Computed values

When trigonal PdTeSe (P3m1, #156) is calculated with SCAN (remark: doubtful: it includes the strain energy of another functional's geometry), the E$_{mix}$ (ref. PdTe$_2$ and PdSe$_2$, both P$\bar{3}$m1) is -7.974 meV/atom.